Computed values

| Formula | System | Functional | Remark | Isotropic ³¹P hyperfine coupling constant [MHz] | b(³¹P) (A∥ = a + 2b) [MHz] |
|---|---|---|---|---|---|
| zinc blende GaP | Os$_{Ga}$, charge 0, spin 1/2, about C3v symmetry, nucleus: P with 4 Ga at 2.36 Å, 5.88 Å from the atom with the most spin, mean of 3 alike | r2SCAN on HSE06 geometries | the isotropic part lacks core polarization | 47.9 | 3.50 |